Simulation summary

1. SrHOI (P63mc), (11-20) surface, 6.3 Å film: HSE06 ionization potential 6.51 eV
2. VPd8 (I4/mmm), Au substituting for Pd (next to 10 Pd and 2 V), 1 in 24: HSE06 substitution energy 0.04 eV